Simulation summary

Within HSE06+D3(BJ), C₁₄H₁₂O₈S₄ in P-1, No. 2 (+3.6% uniaxial strain along [100], other dimensions held) is found to have a calculated smallest direct gap of 1.727 eV. CdSc2O4 in Fd-3m (at 4 GPa) was studied in HSE06, where its calculated smallest direct gap equals 4.589 eV, its shear modulus (Hill average) equals 61.46 GPa, its Young's modulus (Hill average) equals 164.8 GPa, its elastic constant C11 equals 225.0 GPa, its elastic constant C12 equals 146.4 GPa and its elastic constant C44 equals 82.92 GPa. Within PBEsol, Sr₃Bi₂O₈ in R-3m, No. 166 (on the lattice of Sr3V2O8) is found to have a calculated smallest direct gap of 1.182 eV. C4S6 in P21/c was studied in HSE06+D3, where its calculated smallest direct gap equals 2.549 eV. Within HSE06+D3, C₆H₂Ga₂Cl₂O₄ in P-1, No. 2 (+0.8% uniaxial strain along [100]) is found to have a calculated smallest direct gap of 2.447 eV, an energy relative to the unstrained cell of 0.065 meV/atom and a uniaxial stress, positive in tension of -0.061 GPa. Mg₃BN₃ in P4/mmm, No. 123 was studied in HSE06, where its calculated smallest direct gap equals 1.564 eV. C9H8BrNO in P-1 (at 2 GPa) was studied in r²SCAN0, where its calculated smallest direct gap equals 4.906 eV. GaSiP in R3m, No. 160 was studied in optB88-vdW, where its calculated smallest direct gap equals 1.155 eV. Within PBEsol, BaLa2SnO6 in R-3 is found to have a calculated smallest direct gap of 4.025 eV. Experimentally, CuGaSe2 (chalcopyrite, I-42d) has a band gap of 1.68 eV (300 K). Within HSE06, CuGaSe2 in P42/m is found to have a calculated smallest direct gap of 3.526 eV and a median energy of the optical transitions of 6.848 eV. Rb₂PbTe₂ in Ibam, No. 72 (+0.75% biaxial strain in the (001) plane) was studied in HSE06, where its calculated smallest direct gap equals 1.993 eV, its hole mass (harmonic mean over directions) equals 1.503 m_e, its energy relative to the unstrained cell equals 0.405 meV/atom and its mean in-plane stress, positive in tension equals 0.191 GPa. C₇H₆FN₃O₄S₂ in P1, No. 1 (+2.4% biaxial strain in the (001) plane, other dimensions held) was studied in revTPSS, where its calculated smallest direct gap equals 3.753 eV.